DFT results

Compound & Space group & System & Functional & Calculated band gap [eV] \\
\hline
ZrSPo & Pnma & - & HSE06+D3(BJ) & 0.00 \\
Sc4PdPt2Ga & R-3m, no. 166 & -0.75% [0001] uniaxial strain & HSE06 & 0.00 \\